First-principles data

Q: What does r2SCAN+U+rVV10 give for NH4CuPO4·H2O in P21/c?
A: The occupation n_2p per N atom is 4.3, the nitrogen 2p band centre (filled states only, valence band top at zero) is -6.82 eV, the occupation n_1s per H atom is 0.4, the hydrogen 1s band centre (filled states only, valence band top at zero) is -7.13 eV, the occupation n_3d per Cu atom is 9.2 and the copper 3d band centre (filled states only, valence band top at zero) is -3.06 eV.

Q: What does r2SCAN give for monoclinic intermetallic Ca3Au2In4 in C2/m, #12?
A: The occupation n_5d per Au atom is 9.7, the centre of gravity of the occupied Au 5d states with respect to the Fermi energy is -4.54 eV, the occupation n_5s per In atom is 1.3, the centre of gravity of the occupied In 5s states with respect to the Fermi energy is -5.63 eV, the occupation n_5p per In atom is 2.7 and the centre of gravity of the occupied In 5p states with respect to the Fermi energy is -2.24 eV.

Task: estimate the r2SCAN result for tetragonal intermetallic Hf6ZnAl in P4/mmm, #123.
Answer: shortest Hf–Al distance 3.04 Å, shortest Hf–Hf distance 3.04 Å and shortest Hf–Zn distance 3.04 Å

Task: estimate the HSE06 result for orthorhombic francium zinc selenide (Fr2ZnSe2) in Ibam, #72.
Answer: calculated smallest valence-to-conduction band separation at the same k-point 2.85 eV, calculated Eg (with SOC) 2.62 eV and calculated lowest direct energy gap with spin–orbit effects 2.69 eV

Q: What does r2SCAN give for hexagonal titanium manganese telluride (Ti6MnTe2) in P-62m, #189?
A: The Curie temperature is 473 K.

Task: estimate the r2SCAN + SOC result for orthorhombic strontium bismuth sulfide (SrBi2S4) in Pnma, #62.
Answer: r2SCAN band gap with spin-orbit coupling 1.08 eV

Task: estimate the r2SCAN result for hexagonal Ce3NiSiS7 in P6_3, #173.
Answer: ρλ figure of merit along the worst transport axis 615 ×10⁻¹⁶ Ω m² and degree of spin polarization of the current 100 %

Q: What does r2SCAN+U give for triclinic Tl2NiAsF6 in P-1, #2?
A: The average Bader charge of Tl is 0.85 e, the average Bader charge of Ni is 1.50 e, the average Bader charge of As is 1.40 e and the average Bader charge of F is -0.77 e.